DFT results

| crystal | symmetry | theory | remark | result |
|---|---|---|---|---|
| KOsCl₆ | R3̄, No. 148 | r²SCAN+rVV10 | - | m_e* 8.50 m0 |
| Ba₂ZnNbO₆ | Fm3̄m, No. 225 | r2SCAN | - | O NQR frequency ν_NQR (highest line) 0.818 MHz |
| C₁₂H₄₄Cl₆N₆O₄ | P1̄, No. 2 | r²SCAN+rVV10 | - | m_e* 1.50 m0 |
| Ga₅O₇(OH) | P6₃mc, No. 186 | r2SCAN | - | zz component of the H electric-field-gradient tensor in its principal axis system 3.73 ×10²¹ V/m²; asymmetry parameter η of the H EFG tensor 0.00; absolute value of the nuclear quadrupole coupling constant of hydrogen 0.258 MHz; H NQR frequency ν_NQR (highest line) 0.193 MHz |
| MnNi₉Ga₂ | P4/mmm, No. 123 | r2SCAN | - | width of the hyperbolic frequency range 0.00 eV; ⟨ε_2^inter⟩ (800–2500 nm) 46 |
| Ca₂Pd₃Si₅ | Ibam, No. 72 | r2SCAN | - | C_abs/V of a small sphere in water (400–700 nm) 21 μm²/μm³; C_abs/V of a small sphere in water (700–1350 nm) 6.1 μm²/μm³ |
| YCuAl₃ | Pnma, No. 62 | r2SCAN | - | average Bader volume of Y 16.8 Å^3; average Bader volume of Cu 26.0 Å^3; average Bader volume of Al 15.4 Å^3 |
| Ba4ZnBi8 | Pmm2 | r²SCAN+rVV10 | - | Bi 6p PDOS per atom integrated over occupied states 3.8; band center ε_6p − E_F of occupied Bi states -2.26 eV |
| Zr₃Ir₂PdIn₂Al | Amm2, No. 38 | r2SCAN | - | nearest-neighbour Pd–Al distance 2.51 Å; nearest-neighbour Ir–Al distance 2.68 Å; nearest-neighbour Pd–In distance 2.71 Å; nearest-neighbour Zr–Ir distance 2.74 Å |
| Li₃NdTb₂Se₆ | C2/m, No. 12 | r²SCAN shifted to the HSE06 gap | 4f levels left out | theoretical absorption onset energy minus bandgap 1.07 eV; optical absorption edge at 10 μm⁻¹ (direct transitions only) 3.38 eV; α_dir(589 nm) 0.00 per μm; theoretical maximum power conversion efficiency of a 0.5 μm thick solar cell from direct absorption 1.6 % |
| CeAgP₄O₁₂ | P2₁/c, No. 14 | r²SCAN+U | - | saturation magnetization 0.048 T |
| ScFe₃Ge₂ | P6/mmm, No. 191 | r2SCAN | - | Sc 3d PDOS per atom integrated over occupied states 1.9; band center ε_3d − E_F of occupied Sc states -1.87 eV; Fe 3d PDOS per atom integrated over occupied states 6.8; band center ε_3d − E_F of occupied Fe states -2.64 eV; Ge 4s PDOS per atom integrated over occupied states 1.4; band center ε_4s − E_F of occupied Ge states -9.65 eV |
| Cs₃Cd₂PuBr₉ | P3̄m1, No. 164 | HSE06 | - | theoretical E_gap 0.0 eV |
| LaRuRhGa₂ | I4̄m2, No. 119 | r2SCAN | - | unscreened intraband plasma energy 2.58 eV; smallest principal value of unscreened ħω_p 2.41 eV; lowest plasmon energy 13.85 eV; plasmonic figure of merit −ε′/ε″ at 633 nm 0.15; solar absorptivity of the opaque material 42 %; VLT (10 nm film) 25 % |
| LaPt2SbAs | P4/nmm | r2SCAN | - | absolute value of the nuclear quadrupole coupling constant of antimony 9.67 MHz; Sb NQR frequency ν_NQR (highest line) 2.90 MHz; zz component of the As electric-field-gradient tensor in its principal axis system -5.43 ×10²¹ V/m²; asymmetry parameter η of the As EFG tensor 0.00; absolute value of the nuclear quadrupole coupling constant of arsenic 40.8 MHz; As NQR frequency ν_NQR (highest line) 20.4 MHz |
| Y2Co5Zn5 | Pmmm | r2SCAN | - | average Bader volume of Y 15.2 Å^3; average Bader volume of Co 15.3 Å^3; average Bader volume of Zn 14.6 Å^3 |
| ScFe₄Ga | F4̄3m, No. 216 | r2SCAN | - | magnetic moment 1.5 μ_B/atom |
| FrYbS₂ | R3̄m, No. 166 | r²SCAN+rVV10 | - | N(E_F) with SOC 1.09 per eV per atom |
| La8Co3Zn2 | P2/m | r2SCAN | - | heat of formation 0.0 eV atom⁻¹ |
| Ba₂VH₆ | Fm3̄m, No. 225 | r2SCAN | - | separation of the two highest valence bands in the VBM spin channel 0.00 eV |
| Rh₂MnSi | P4/mmm, No. 123 | r2SCAN | - | interband contribution to ε_2 at 0.5 eV 38; interband contribution to ε_2 at 0.75 eV 35; interband contribution to ε_2 at 1 eV 34; interband contribution to ε_2 at 1.25 eV 28; interband contribution to ε_2 at 1.5 eV 20; interband contribution to ε_2 at 2 eV 15 |
| YNi₃Zn₂ | Cmmm, No. 65 | r2SCAN | - | interband contribution to ε_2 at 0.5 eV 92; interband contribution to ε_2 at 0.75 eV 58; interband contribution to ε_2 at 1 eV 34; interband contribution to ε_2 at 1.25 eV 25; interband contribution to ε_2 at 1.5 eV 23; interband contribution to ε_2 at 2 eV 18 |
| TiTaS₄ | C2/m, No. 12 | r²SCAN+rVV10 | - | Ti 3d PDOS per atom integrated over occupied states 2.7; band center ε_3d − E_F of occupied Ti states -3.55 eV; Ta 5d PDOS per atom integrated over occupied states 3.7; S 3p PDOS per atom integrated over occupied states 4.5; band center ε_3p − E_F of occupied S states -3.75 eV |
| Sc₂SbSe | R3̄m, No. 166 | r2SCAN | - | absolute value of the nuclear quadrupole coupling constant of antimony 6.57 MHz; Sb NQR frequency ν_NQR (highest line) 1.97 MHz; zz component of the Se electric-field-gradient tensor in its principal axis system -2.57 ×10²¹ V/m²; asymmetry parameter η of the Se EFG tensor 0.00 |